Calculations on SrZrTeO6 [P312] with r2SCAN meta-GGA yield a bulk elastic modulus of 95 GPa.